Computed values

α-quartz SiO₂(0001) with 9.7 OH per nm², all in geminal Si(OH)2 pairs, etch step (*O)2SiF2 + HF(g) → (*O)SiF3 + *OH (HF breaking the Si-O back bond, with a neighbouring group of the surface as the proton's relay), simulation cell with a 1.44 nm² cross-section parallel to the surface / rev-vdW-DF2//r2SCAN+rVV10 (remark: r2SCAN+rVV10 missed its lab check on barriers; a higher saddle may lie on the way; the saddle covers only a later part of the step; the saddle covers only part of the step) / reverse activation energy 0.46 eV
Ge(100)(2×1) with two H atoms per dimer (one on each Ge), etch step (*Ge)2(*GeH)GeF + HF(g) + NH3(g) → (*Ge)(*GeH)GeF2 + *GeH + NH3(g) (HF breaking the Ge-Ge back bond, with NH3 as the proton's relay), computational cell spanning 1.28 nm² in the surface plane / RPBE//r2SCAN+rVV10 (remark: r2SCAN+rVV10 missed its lab check on barriers; a higher saddle may lie on the way; the saddle covers only a later part of the step; the saddle covers only part of the step) / activation energy of the reverse reaction starting from the adsorbed products 0.58 eV
Ga dangling bond back-bonded to three N atoms near the interface of SiO₂ on the polar faces of GaN, 0.7 Å into the GaN from interface 1, the Ga face, (0001), of GaN against SiO2, total charge 0, reaction: Ga• + H2O → Ga-OH + H / r²SCAN (remark: one path at one site in one model; the released atom ends up bonded, not free; the end is hardly a minimum; more than one step, with one saddle converged; the end differs between HSE06 and r2SCAN; not checked against measurements) / reverse activation energy 0.03 eV
GeO₂/Ge(001) interface with a nearby oxygen vacancy, 0.6 Å into the amorphous GeO2 from interface 1, total charge 0, reaction: Ge-Ge + HF → Ge-F + H-Ge / HSE (remark: one path at one site in one model; the bonds that change differ from those named; may include a change elsewhere in the stack; the products have a lower arrangement; not checked against measurements) / reverse activation energy 1.72 eV / total-energy change from initial to final state -0.72 eV
hydroxylated α-Al₂O₃ substrate, (0001) face, bridging OH site density 15.3 nm⁻², reaction O-H* + Si2Cl6 → O-Si(SiCl3)Cl2* + HCl (first ligand exchange; SiCl3 = trichlorosilyl), cell cross-section 1.37 nm² parallel to the surface / RPBE//r2SCAN+rVV10 (remark: r2SCAN+rVV10 missed its lab check on barriers; other bonds change too) / reverse reaction barrier relative to the adsorbed product state 0.63 eV
otherwise H-covered Si(001)-2×1, reaction PH2* + H* → PH* + H2(g) (elimination from an adsorbed fragment; the group's H leaves with the other site's H) at the two atoms of one dimer (Ge-PH2 and Ge-H), 2.36 nm² cell / HSE06-D3(BJ)//r2SCAN+rVV10 (remark: not checked against measurements; a spin crossing wasn't calculated; the path's product lies well above the lowest) / reverse reaction barrier relative to the adsorbed product state 0.07 eV
β-Si₃N₄(0001) with NH₂ and NH coverages of 6.0 and 6.0 nm⁻², etch step (*N)2(*NH)Zr(NH2) + HCl(g) → (*N)2(*NH)ZrCl + NH3(g) (HCl replacing NH2; Zr in place of the reacting Si atom; the site also has a dative bond to *NH), computational cell spanning 1.50 nm² in the surface plane / HSE06-D3(BJ)//r2SCAN+rVV10 (remark: r2SCAN+rVV10 missed its lab check on barriers; a barrierless path may exist; a higher saddle may lie on the way; the saddle covers only a later part of the step; the saddle covers only part of the step; the saddle may be that of another motion) / activation energy of the reverse reaction starting from the adsorbed products 0.27 eV
dangling bond on an N atom bonded to two Si, near Si₃N₄/polar-Al₀.₂₅Ga₀.₇₅N interfaces, 1.8 Å into the amorphous Si3N4 from interface 2, the N face, (000-1), of Al0.25Ga0.75N against Si3N4, total charge 0, reaction: among the atoms of N• + H2, a step that breaks N-H and N-H and forms N-Si, N-H and Si-H / r2SCAN+rVV10 (remark: one path at one site in one model; a more direct path may be much lower; the products have a lower arrangement; not checked against measurements) / reverse activation energy 0.31 eV
clean Si(001) 2×1, reaction GeH4(g) → GeH3* + H* (dissociative adsorption; GeH3 goes to the Si atom and H to the As atom) at the two atoms of one dimer (bare Si and bare As), cell cross-section 2.36 nm² parallel to the surface / rev-vdW-DF2//r2SCAN+rVV10 (remark: r2SCAN+rVV10 missed its lab check on barriers; a lower path may exist; other bonds change too; the product isn't quite the equation's) / reverse activation energy 0.53 eV
a Si dangling bond (backed by two N and one O) near the interface of Si2N2O on Si(001), 3.5 Å into the amorphous Si2N2O from interface 1, total charge 0, reaction: Si-H + HF → Si-F + H2 / HISS (remark: one path at one site in one model; the products have a lower arrangement; not checked against measurements) / reverse activation energy 2.06 eV / total-energy change from initial to final state -0.42 eV
oxygen vacancy near the a-Al₂O₃/a-InGaZnO₄ interface, 1.4 Å into the amorphous Al2O3 from interface 2, total charge +2, reaction: H in the O vacancy + H on a nearby anion → the vacancy + H2 / HISS (remark: one path at one site in one model; the end differs between HSE06 and r2SCAN; not checked against measurements) / reverse activation energy 0.50 eV
AlN(10-10) surface passivated with one fluorine atom on every top-layer aluminum and one hydrogen atom on every top-layer nitrogen, etch step *AlF + HF(g) → *AlF-F + H (on 1 N) (HF splitting its H-F bond), computational cell spanning 0.93 nm² in the surface plane / HSE06-D3(BJ)//r2SCAN+rVV10 (remark: not checked against measurements; a higher saddle may lie on the way; the saddle covers only a later part of the step; the saddle covers only part of the step) / reverse activation energy 1.04 eV
Si(100)(2×1) with two F atoms per dimer (one on each Si), etch step (*Si)SnF3 + HF(g) → *SiH + SnF4(g) (HF breaking the last Sn-Si back bond; once the site has reacted with 2 F2; Sn in place of the reacting Si atom), computational cell spanning 1.18 nm² in the surface plane / RPBE//r2SCAN+rVV10 (remark: r2SCAN+rVV10 missed its lab check on barriers; may include the relief of strain in an etched pit) / activation energy of the reverse reaction starting from the adsorbed products 1.04 eV
oxygen vacancy near the a-Al₂O₃/a-InGa₃Zn₂O₈ interface, 1.2 Å into the amorphous Al2O3 from interface 1, total charge 0, reaction: the O vacancy + H2 → 2 H on its cations / HISS (remark: one path at one site in one model; the products have a lower arrangement; not checked against measurements) / reverse activation energy 1.04 eV / total-energy change from initial to final state -0.50 eV
V_O near the a-SiO₂/a-InGaZnO₄ interface, model 2, 1.3 Å into the amorphous InGaZnO4 from interface 2, total charge +2, reaction: H in the O vacancy + H on a nearby anion → the vacancy + H2 / HSE (remark: one path at one site in one model; not checked against measurements) / reverse activation energy 0.18 eV
bare amorphous HfO2, etch step *HfF3 + HF(g) → *HfF3-F + H (on 1 O) (HF splitting its H-F bond; once the site has reacted with 3 HF), 1.19 nm² cell / RPBE//r2SCAN+rVV10 (remark: not checked against measurements; a higher saddle may lie on the way; a lower path may exist; one patch of a glass that a learned potential made; other bonds change too; the product isn't quite the equation's) / reverse activation energy 0.45 eV
a Ge dangling bond (backed by two Ge and one Si) near the interface of SiO2 on relaxed Si0.25Ge0.75(001), 0.5 Å into the Si0.25Ge0.75 from interface 2, total charge +1, reaction: Ge-H + H in a bond of the channel → bare Ge + H2 / HSE (remark: one path at one site in one model; this method missed its lab check) / reverse activation energy 0.77 eV
O vacancy near the interface of m-HfO₂(001) on a-SiO₂, 2.2 Å into the amorphous SiO2 from interface 1, total charge +1, reaction: among the atoms of Si-H-Si, a step that breaks Hf-O, Hf-O, Si-O, Si-O and Si-H and forms Si-Si and O-H / HSE (remark: one path at one site in one model; a more direct path may be much lower; may include a change elsewhere in the stack; the products have a lower arrangement; not checked against measurements) / reverse activation energy 1.25 eV
SrO termination of the clean tetragonal SrTiO₃(001) surface, etch step PF3(g) → F (on 3 Sr and 1 Ti) + PF2 (on 1 O and 2 Sr) (PF3 breaking its P-F bond), simulation cell with a 1.21 nm² cross-section parallel to the surface / HSE06-D3(BJ)//r2SCAN+rVV10 (remark: not checked against measurements; the path starts from an adduct; the saddle covers only a later part of the step; the saddle covers only part of the step; the saddle may be that of another motion) / reverse activation energy 0.27 eV
an O vacancy near the interface of Hf0.5Zr0.5O2/SiO2 on Si(001), 0.1 Å into the amorphous SiO2 from interface 2, the first interface of SiO2 with Hf0.5Zr0.5O2, total charge +1, reaction: H in the O vacancy → the vacancy + H on a nearby anion / HSE (remark: one path at one site in one model; the products have a lower arrangement; not checked against measurements) / reverse activation energy 0.16 eV / total-energy change from initial to final state 1.99 eV
three-coordinated Si defect (2 × N, 1 × O neighbors) near the interface of Si(001) with Si₄O₅N₂, 1.9 Å into the amorphous Si4O5N2 from interface 1, total charge 0, reaction: Si• + NH3 → Si-NH2 + H / r2SCAN+rVV10 (remark: one path at one site in one model; the bonds that change differ from those named; the released atom ends up bonded, not free; not checked against measurements) / reverse activation energy 1.15 eV
near-interface oxygen vacancy in the a-Al₂O₃/ZnO(11-20) stack, 2.3 Å into the ZnO from interface 1, total charge +1, reaction: H in the O vacancy → the vacancy + H on a nearby anion / HSE (remark: one path at one site in one model; the products have a lower arrangement; not checked against measurements) / reverse activation energy 0.50 eV / total-energy change from initial to final state 1.10 eV
bare surface of amorphous InGaZnO₄, reaction H2 → H* + H* (dissociative adsorption), calculated in a cell of 1.16 square nanometers / RPBE//r2SCAN+rVV10 (remark: r2SCAN+rVV10 missed its lab check on barriers; a product with both H on O may be much lower; one patch of a glass that a learned potential made) / reverse activation energy 0.64 eV
H/GaN(000-1), reaction H* + H* → H2(g) (recombinative desorption) at two neighbouring top atoms (N-H and N-H), 75% H coverage of the top-layer atoms, lateral cell area 1.05 nm² / HSE06-D3(BJ)//r2SCAN+rVV10 (remark: r2SCAN+rVV10 missed its lab check on barriers; a lower path may exist; a spin crossing wasn't calculated; an unconfirmed saddle; its electronic state is in doubt) / reverse reaction barrier relative to the adsorbed product state 0.72 eV